{"compound": "N-adsorbed Mo(110) (θ = 7.2 N/nm², initially adsorbate-free surface)", "system": "0.84 nm^2 surface supercell", "method": "rev-vdW-DF2//r²SCAN+rVV10", "remark": "r2SCAN+rVV10 missed its lab check on level shifts", "electron work function [eV]": 5.33, "change in work function from the unmodified surface [eV]": 0.55}
{"compound": "W", "space_group": "Im-3m", "system": "free-standing 0.8 nm diameter [110] nanowire, 14 atoms per repeat", "method": "RPBE on rescaled r²SCAN geometries", "remark": "this method missed its lab check on elements' work functions", "Φ [eV]": 3.83}
{"compound": "an adlayer of atomic H on Rh(111)", "system": "1.01 nm² cell", "method": "rev-vdW-DF2", "work function at a coverage of 23.8 per nm² [eV]": 5.39, "average net Bader charge on each adsorbate at 23.8 nm^-2 [e]": -0.12}
{"compound": "pseudomorphic Ti film on Al(100)", "system": "coverage of 1 monolayer", "method": "r²SCAN+rVV10", "electron work function [eV]": 4.30, "shortest distance between the first layer and substrate Al atoms [Å]": 2.76, "absolute value of the Hirshfeld-projected spin moment per atom, top layer [μ_B]": 1.02, "top-layer d-band centroid relative to the Fermi energy [eV]": 1.15}
{"compound": "Nb", "space_group": "Im-3m", "system": "free-standing 1.15 nm thick (111) film, 12 atomic layers", "method": "RPBE on rescaled r²SCAN geometries", "remark": "this method missed its lab check on elements' work functions", "Φ [eV]": 3.69}
{"compound": "cubic silver", "space_group": "Fm-3m, cubic", "system": "unsupported (111) film with a thickness of 0.95 nm, made, number of atomic layers N = 4", "method": "RPBE on rescaled r²SCAN geometries", "remark": "this method missed its lab check on elements' work functions", "Φ [eV]": 4.27}
{"compound": "initially bare RuAl(110), after adsorbing 12.0 H per nm²", "system": "1.00 nm² cell", "method": "rev-vdW-DF2//r²SCAN+rVV10", "remark": "r2SCAN+rVV10 missed its lab check on level shifts; r2SCAN+rVV10's magnetism here may be an artefact", "electron work function [eV]": 5.05, "change in work function from the unmodified surface [eV]": 0.12}
{"compound": "free-standing graphene with a Stone-Wales defect", "system": "sheet supercell, N_atoms = 72", "method": "r²SCAN+rVV10", "work function [eV]": 4.31}